Computed values

Compound, System, Functional, Remark, Result
intact Zr–O bond near the interface of monoclinic-phase ZrO2(001) on amorphous SiO2, "0.3 Å into the monoclinic ZrO2 from interface 1, total charge 0, reaction: Zr-O + H2 → Zr-H + H-O", DFT (r2SCAN), one path at one site in one model; not checked against measurements, "E_IS relative to neutral site + H2(g) 0.00 eV; E_TS relative to neutral site + H2(g) 1.66 eV; final-state energy on the reaction path, measured from the unreacted neutral site and isolated H2 1.14 eV"
V_O near the a-ZrO2/a-Al2O3 interface, "0.6 Å into the amorphous ZrO2 from interface 1, total charge 0, reaction: the O vacancy + H2 → 2 H on its cations", RPBE, one path at one site in one model; the H2 is bound to the site; an end point may not be fully relaxed; the start is hardly a minimum; not checked against measurements, E_IS relative to neutral site + H2(g) 0.85 eV
model 2 of the a-HfO2/a-SiO2 interface with a nearby oxygen vacancy, "1.2 Å into the amorphous SiO2 from interface 1, total charge 0, reaction: Si-Si + H2 → Si-H + H-Si", DFT (r2SCAN), one path at one site in one model; an end point may not be fully relaxed; may include a change elsewhere in the stack; not checked against measurements, E_IS relative to neutral site + H2(g) -0.05 eV; E_TS relative to neutral site + H2(g) 2.38 eV